Calculated properties

4H-SiC (P63mc), F on C's site next to interstitial O, 4H polytype, charge 0, spin 1/2, on the quasi-cubic site of C, about Cs symmetry, nucleus: Si with 4 C at 1.88 to 1.92 Å, 2.85 Å from the atom with the most spin, mean of 2 alike by r2SCAN on HSE06 geometries (remark: probably depends on the cell's size) -> net spin on the atom (in its Voronoi cell) 0.047 electrons
diamond cubic Si (Fd-3m), C on Si's site next to Pt on Si's site, charge -1, spin 1/2, about Cs symmetry, nucleus: Si with 4 Si at 2.35 to 2.37 Å, 3.8 Å from the atom with the most spin, mean of 2 alike by PBEsol on HSE06 geometries -> net spin on the atom (in its Voronoi cell) 0.029 electrons
beta-Si3N4 (P63/m), vacancy of N next to interstitial H, charge +1, spin 1/2, on the N site with 3 Si at a mean 1.73 Å, about Cs symmetry, nucleus: Si with 3 N at 1.71 to 1.73 Å, with the most spin by r2SCAN on HSE06 geometries (remark: this charge is never the stable one) -> net spin on the atom (in its Voronoi cell) 0.216 electrons
monoclinic hafnium oxide (P2₁/c), oxygen monovacancy next to an indium-on-hafnium substitution, charge +2, spin 1/2, on the O site with 3 Hf at a mean 2.08 Å, about C1 symmetry, nucleus: Hf with 7 O at 2.04 to 2.26 Å, 4.56 Å from the atom with the most spin by PBEsol on HSE06 geometries -> net spin on the atom (in its Voronoi cell) 0.002 electrons